decomposition of surface-bound MoO2Br2 to surface-bound MoO2Br and Br on Mo(110) with 6.2 coadsorbed O atoms per nm², 1.12 nm² cell / harmonic transition-state theory on optB88-vdW//rev-vdW-DF2 (remark: the same calculation in rev-vdW-DF2 missed its lab check on clean surfaces' barriers; the layer rearranges into a higher form than its reference, and a lower one may exist; may be too fast, as any rise to the separated fragments isn't counted) / log10 of the reactive sticking coefficient at 300 °C, neglecting site blocking by the layer: 0.0
reaction Ru(chd)(CO)3* → Ru(CO)3* + chd* on Ru(0001) precovered with 5.0 O per nm², 1.59 nm² cell, chd: 1,3-cyclohexadiene / harmonic transition-state theory on RPBE//rev-vdW-DF2 (remark: the path may rise further; any barrier to entering the layer is left out; only an estimate, as no saddle converged; may be too fast, as any rise to the separated fragments isn't counted) / log10 of the reactive sticking coefficient at 300 °C, neglecting site blocking by the layer: -23.5